compound; symmetry; theory; formation energy per atom [eV/atom]
Ca2Rh3Al; R-3m; PBEsol; -0.6